Q: What does HSE06 give for orthorhombic BaCu2Si (010) [Pmmn, #59] (film 13.1 angstroms in thickness)?
A: The calculated band-gap energy is 0.00 eV.

Task: estimate the HISS+SOC result for a sheet of TaGaOCl4 [C2] (1 layer).
Answer: calculated band-gap energy 3.16 eV

Task: estimate the LDA result for triclinic GaPTe2Se2 [P1, #1] (remark: doubtful: it relaxed to a cell whose proportions differ from the given one's by over 8%).
Answer: calculated band-gap energy 0.23 eV

Task: estimate the HSE06@PBE result for trigonal AlBN2 [P3m1, #156].
Answer: calculated band-gap energy 5.54 eV

Q: What does HSE06 give for tetragonal Nb2Co2In (101) [P4/mbm, #127] (film 4.2 angstroms in thickness)?
A: The calculated band-gap energy is 0.00 eV.

Q: What does PBEsol give for monoclinic Li8Pb3 (110) [C2/m, #12] (film 4.0 angstroms in thickness)?
A: The calculated band-gap energy is 0.00 eV.

Task: estimate the HSE06 result for the (100) surface of La4SnSe3 [I4/mmm] (15.4 Å film).
Answer: calculated band-gap energy 0.00 eV

Q: What does HSE06 give for monoclinic Ge3Te4 [C2/m, #12]?
A: The calculated band-gap energy is 0.00 eV.

Task: estimate the SCAN0 result for orthorhombic Cu3VS2Se2 [Cmm2, #35].
Answer: calculated band-gap energy 2.68 eV

Task: estimate the HSE06 result for cubic MoO2 (110) [Fm-3m, #225] (film 8.7 angstroms in thickness).
Answer: calculated band-gap energy 1.98 eV

Task: estimate the LC-ωPBE result for triclinic ordered KSn2Se2.5S1.5 [P1, #1].
Answer: calculated band-gap energy 7.01 eV

Task: estimate the HSE06+D3 result for triclinic V2Se3SN6Cl4 [P1, #1].
Answer: calculated band-gap energy 1.70 eV

Q: What does PBEsol give for the (11-20) surface of Sr2CN2F2 [P-3m1] (4.0 Å film)?
A: The calculated band-gap energy is 3.23 eV.

Task: estimate the SOGGA result for triclinic Ba2Sr2Ca3 [P-1, #2].
Answer: calculated band-gap energy 0.00 eV

Q: What does WC give for orthorhombic SrZn [Pnma, #62]?
A: The calculated band-gap energy is 0.00 eV.

Task: estimate the HSE06 result for hexagonal Sr3CoC3N3 [P63/m, #176].
Answer: calculated band-gap energy 1.74 eV

Q: What does r2SCAN give for hexagonal CaPtGa (11-20) [P-6m2, #187] (film 10.7 angstroms in thickness)?
A: The calculated band-gap energy is 0.00 eV.

Task: estimate the HSE06 result for tetragonal Fr2MoOCl5 (100) [I4mm, #107] (film 3.6 angstroms in thickness).
Answer: calculated band-gap energy 2.91 eV

Task: estimate the HSE06 result for the (100) surface of MnPt7Si2 [I4/mmm] (3.9 Å film) (remark: not the ground state).
Answer: calculated band-gap energy 0.00 eV

Q: What does HSE06 give for rhombohedral YScAl2N4 [R3m, #160]?
A: The calculated band-gap energy is 1.32 eV.

Task: estimate the MS1 result for monoclinic GaBNP [C2/m, #12].
Answer: calculated band-gap energy 1.69 eV

Q: What does HSE06+D3(BJ) give for a 2D form of triclinic ZrS2Br2 [P-1, #2] (layer count 1)?
A: The calculated band-gap energy is 2.54 eV.

Task: estimate the HSE06 result for tetragonal UBiTe (001) [P4/nmm, #129] (film 8.9 angstroms in thickness).
Answer: calculated band-gap energy 0.00 eV

Task: estimate the HSE06 result for rhombohedral Ta3Mo4 (0001) [R-3m, #166] (film 6.5 angstroms in thickness).
Answer: calculated band-gap energy 0.00 eV

Task: estimate the HSE06 result for orthorhombic TiNbO4 [Pmma, #51].
Answer: calculated band-gap energy 0.00 eV

Task: estimate the HSE06 result for hR24-WB3 (10-10) [R-3m, #166] (film 4.5 angstroms in thickness).
Answer: calculated band-gap energy 0.00 eV

Task: estimate the PBEsol+DMFT result for monoclinic In2MnZr2Se6 [C2/m, #12].
Answer: calculated band-gap energy 0.43 eV

Q: What does HSE06 give for the (111) surface of La3Sb [Pm-3m] (8.5 Å film)?
A: The calculated band-gap energy is 0.00 eV.

Q: What does HSEsol give for a thin (001)-oriented layer of TaNb11 (~15 Å thick)?
A: The calculated band-gap energy is 0.00 eV.

Q: What does HSE06 give for tetragonal PtAg3Zn4 [P4/mmm, #123]?
A: The calculated band-gap energy is 0.00 eV.

Task: estimate the r2SCAN result for Co4GaAl3 [Pmmm].
Answer: calculated band-gap energy 0.00 eV

Task: estimate the HSE06 result for tetragonal FePt2Zn (110) [P4/mmm, #123] (film 7.8 angstroms in thickness).
Answer: calculated band-gap energy 0.00 eV